Calculated properties

| formula | space group | theory | calculated bandgap [eV] |
|---|---|---|---|
| CdZn3Te4 | P-4m2 | DFT (PBEsol) | 1.04 |
| rhombohedral YScCO | R-3m | hybrid DFT (HSE06) | 1.10 |